r²SCAN gives MgAl2SnO6 (space group R3) a bulk modulus B0 of 205 GPa.
GGA-PBEsol gives MoIr8 (space group I4/mmm, tetragonal) a bulk modulus B0 of 376 GPa.